Calculated properties

formula  space group  case  functional  remark  substitution energy [eV]
Pt2S3  C2/m  B_S (site 3 of 3), site fraction 1/18  HSE06+D3(BJ)  -  1.2
TaRu2In  P4/mmm  Cd substituting for In, 1 in 8  DFT (r2SCAN)  -  0.2
antifluorite Mg2Ge  Fm-3m  Sb_Mg, site fraction 1/32  SevenNet-0+D3(BJ) (machine-learned potential)  -  1.1
BaScP2O8  P-3m1  Si_P, site fraction 1/6  hybrid DFT (HSE06)  doubtful: it includes the strain energy of another functional's geometry  2.8
Rb2MgMnF6  Fm-3m  In_Mg, site fraction 1/4  r2SCAN+rVV10  doubtful: the run may have ended in a false, metastable or unconverged electronic or spin state  5.9
CuCoGaO4  Imma  Ge_Co, site fraction 1/4  DFT (r2SCAN)  not the ground state; doubtful  -1.7
Ca2Au3Ga4Al  C222  In_Ga (site 2 of 3), site fraction 1/12  DFT (r2SCAN)  -  0.1
Ir3Zn  I4/mmm  Cd substituting for Zn, 1 in 8  DFT (PBEsol)  -  1.3
NiSi  Pmmn  Sb_Si, site fraction 1/16  DFT (r2SCAN)  -  2.3
wurtzite-stannite MgCu2SiSe4  -  Cd_Si, site fraction 1/4  MACE-MPA-0 (machine-learned potential)  -  0.6
Tl2CuAsO4  P21  Si_As, site fraction 1/4  vdW-DF2  doubtful: it includes the strain energy of another functional's geometry  -4.0
MgLa2Ir3Ge4  C222  Ga_Ge (site 1 of 3), site fraction 1/12  DFT (PBEsol)  -  0.2
Heusler ScPd2In  -  Ni_Pd, site fraction 1/16  optB88-vdW  doubtful: it includes the strain energy of another functional's geometry  0.8
karrooite (MgTi2O5)  Cmcm  In substituting for Ti, 1 in 12  optPBE-vdW  doubtful: it includes the strain energy of another functional's geometry  7.4
MAX-phase Ti2GaN  -  Zr_Ti, site fraction 1/16  hybrid DFT (HSE06)  -  0.5
Ca3Sn2O7  Cmc21  S_O (next to 2 Ca and 2 Sn), site fraction 1/14  MACE-MPA-0 (machine-learned potential)  -  3.3
scheelite ScVO4  -  Pd_V, site fraction 1/4  r2SCAN+rVV10  -  9.8
Nb2Ir2GaBi  Fdd2  Fe_Ir, site fraction 1/8  DFT (PBEsol)  -  1.2
HfTa4VC4  P2/m  N_C (next to 2 Hf, 3 Ta and 1 V), site fraction 1/16  DFT (r2SCAN)  -  -1.1
AuAl  Cmcm  Ga substituting for Al, 1 in 12  PET-OMAD-S (machine-learned potential)  -  0.4
CaCu2As2  Cmme  Co_Cu (5-fold site), site fraction 1/12  DFT (PBEsol)  -  -0.4
SrAl3Si  I4mm  Sb_Si, site fraction 1/5  hybrid DFT (HSE06)  -  0.1
chalcopyrite MgSiAs2  -  Ag_Si, site fraction 1/16  PET-OMat-S (machine-learned potential)  -  2.3
palmierite-type Sr3V2O8  -  Ti_V, site fraction 1/4  DFT (PBEsol)  -  1.6
Be2SnSiP4  I-4  Ga_Si, site fraction 1/5  r2SCAN+rVV10  doubtful: it includes the strain energy of another functional's geometry  0.6
SnGe6  P-1  Si_Sn, site fraction 1/4  DFT (PBEsol)  -  -0.1
ScAlN2  R3m  C_N (next to 4 Sc), site fraction 1/16  DFT (PBEsol)  -  4.9
Ca2Cu3Ga2  C2/m  Zn substituting for Ga, 1 in 8  hybrid DFT (HSE06)  doubtful: it includes the strain energy of another functional's geometry  0.5
W2TiMoSe8  Cm  Nb_W (site 2 of 2), site fraction 1/4  rVV10  -  -1.0
Zr3NiCu2Al3  P31m  Zn substituting for Cu, 1 in 6  r2SCAN+rVV10  -  -0.2
Au4CuSn3  P-6m2  Ni substituting for Cu, 1 in 4  DFT (PBEsol)  -  0.5
Cu2CdGeSTe3  Cm  I_Te (site 1 of 2), site fraction 1/12  optB88-vdW  doubtful: it includes the strain energy of another functional's geometry  -0.1